DFT results

With GGA-PBEsol, we obtain for monoclinic Cu2Al3 (C2/m, no. 12) a density of states N(E) averaged over approximately EF ± 0.2 eV of 0.310 states/eV per atom.